First-principles data

1. YAl₃N₄ [Cm, #8], Mnᵢ center, an ordered alloy: DFT-r2SCAN (remark: this charge state isn't settled) distance between Mn and its nearest neighbor N in the +5 charge state 1.77 Å, distance between Mn and its nearest neighbor N in the +4 charge state 1.87 Å, distance between Mn and its nearest neighbor N in the +3 charge state 1.90 Å, distance between Mn and its nearest neighbor N in the +2 charge state 1.98 Å, distance between Mn and its nearest neighbor N in the +1 charge state 1.88 Å, distance between Mn and its nearest neighbor N in the 0 charge state 1.90 Å